{"compound": "silicon carbide", "space_group": "P-6m2", "system": "+1% strain along the [11-20] axis, no transverse cell relaxation", "method": "vdW-DF3-opt1", "energy difference ΔE with respect to the unstrained lattice [meV/atom]": 2.094, "σ (uniaxial, tension positive) [GPa]": 5.120}
{"compound": "ordered Mg0.2Zn0.8S0.6Te0.4", "space_group": "Imm2", "system": "+1% uniaxial strain parallel to [100]", "method": "r2SCAN meta-GGA", "energy difference ΔE with respect to the unstrained lattice [meV/atom]": 0.561, "σ (uniaxial, tension positive) [GPa]": 0.752}